Computed values

Ga-Zn-O in the amorphous phase (Ga:Zn at. ratio 2:1), Zn atom (neighbours O at 1.89, 1.92, 2.13 and 2.14 Å; H at 1.93 Å; nearest metal Ga at 2.88 Å; 1.93 Å from the defect) at interstitial H (charge 0; as H on metal; nearest metals Zn at 1.8 Å, Zn at 1.9 Å, Zn at 2.8 Å, Zn at 3.1 Å and Ga at 3.3 Å) / LAK on r2SCAN geometries (remark: a learned potential made the glass; the isotropic part lacks core polarization; this form is never the stable one in HSE06) / Fermi contact term a_iso for ⁶⁷Zn: -40.8 MHz / smallest-magnitude principal component of the zinc-67 hyperfine interaction: -34.3 MHz / ⁶⁷Zn hyperfine tensor eigenvalue of second-largest magnitude: -39.0 MHz / principal value of A(⁶⁷Zn) with the largest magnitude: -49.2 MHz
amorphous SiO2 slab bearing 4.1 OH per square nanometer of surface, band of the antisymmetric C-H stretch of CH2 bonded to two C (mixed with the antisymmetric C-H stretch of CH2 bonded to C and Si; one mode per cell) at the reacting site after the step O-H* + Si(nPr)(OMe)3 → O-Si(nPr)(OMe)2* + MeOH, 1.5 nm² surface cell / GGA-PBEsol (remark: not checked against measurements; one small patch, and a learned potential made the glass; the product may have lower forms) / IR intensity per cell with the field normal to the surface: 0.6 km/mol
loss of one Cl atom from adsorbed MoO2Cl2 to the Mo(110) surface, leaving MoO2Cl* and Cl*, at a chlorine precoverage of 5.3 atoms per nm², supercell area of 1.12 nm² / harmonic transition-state theory on r2SCAN+rVV10//rev-vdW-DF2 (remark: the same calculation in rev-vdW-DF2 missed its lab check on clean surfaces' barriers; the layer rearranges into a higher form than its reference, and a lower one may exist; an adsorbed state may be short-lived; it may split as it lands; may be too fast, as any rise to the separated fragments isn't counted) / log10 k_fwd (s⁻¹) at 200 °C: 10.9 / log10 k_fwd (s⁻¹) at 300 °C: 11.2 / log10 k_fwd (s⁻¹) at 400 °C: 11.5
hydroxylated (0001) surface of α-Al2O3 with a bridging OH density of 15.3 nm⁻², reaction O-H* + HfI4 → O-HfI3* + HI (first ligand exchange), 1.37 nm² supercell / RPBE//r2SCAN+rVV10 (remark: r2SCAN+rVV10 missed its lab check on barriers; a lower path may exist; a more strongly bound state lies off this path) / activation barrier relative to the adsorbed state: 1.03 eV
Rh-for-Ti substitution in amorphous Ti35Al15N50, averaged over sites / RPBE on r2SCAN geometries (remark: not checked against measurements; a learned potential made the glass) / E_sub with μ_Rh and μ_Ti set to the bulk elements: 2.77 eV
Zn at the coincidence interface of Ru(0001) with bcc Ta(110), one solute atom per 0.76 nm², matched at 6:5 surface cells, rotated by 19.5°, Ta strained by 0.2% and -1.8% / r²SCAN (remark: not checked against measurements; an idealized interface, with no sites tried inside the Ta; the conductor would break within itself first) / solute segregation energy from a bulk Ru substitutional site to the Ta fracture surface (negative = favourable): -0.82 eV
deposition of MoSi2(s) from MoBr4(g) and 8 SiH3Cl(g), releasing 2 SiBr2(g), 4 SiCl2(g) and 12 H2(g) / optB88-vdW//rev-vdW-DF2 (remark: this method missed its lab check, putting depositions too far uphill) / ΔEel for the reaction: 4.54 eV / reaction free energy at 200 °C with each gas at 1 bar: -1.20 eV / reaction free energy at 300 °C with each gas at 1 bar: -2.26 eV / reaction free energy at 400 °C with each gas at 1 bar: -3.33 eV
titanium monoaluminide (P4/mmm), free-standing [100] nanowire (d = 0.45 nm), indices of the four-atom cell, 4 atoms per repeat, as Al2Ti2 / PBEsol on rescaled r2SCAN geometries / DOS at EF: 0.650 states/(eV atom)
Sn4Zr5 (P63/mcm), relaxed using the r2SCAN functional / LAK / Sharvin conductance per unit area through the (0001) plane: 0.407 ×10¹⁵ S/m² / Sharvin conductance per unit area through the (10-10) plane: 0.249 ×10¹⁵ S/m² / Sharvin conductance per unit area through the (11-20) plane: 0.252 ×10¹⁵ S/m² / Sharvin conductance per unit area through the (10-11) plane: 0.370 ×10¹⁵ S/m²
gas-phase dissociative electron attachment e⁻ + Mo(OMe)4 → Mo(OMe)3 + OCH3⁻ / PBE0-D3(BJ)//ωB97X-D3(BJ) (remark: not checked against measurements; a ground state's spin is unsure) / thermochemical onset at 0 K: 1.55 eV
diamond cubic elemental silicon (Fd-3m), Nb interstitial, charge 0, spin 1/2, about C3v symmetry, nucleus: Nb with 10 Si at 2.45 to 2.81 Å, part of the defect and with the most spin / r2SCAN on HSE06 geometries (remark: sensitive to the k-mesh) / spin-up minus spin-down electron count in the atom's Voronoi cell: 0.368 electrons
180° DW on (21-30) in wurtzite-type GaN, IDB* wall with one kink per 2.5 unit cells, moving by kink propagation, +5% biaxial strain in the basal plane / r2SCAN+rVV10 (remark: this method missed its lab check) / normal expansion at the domain wall, δ⊥: 6 pm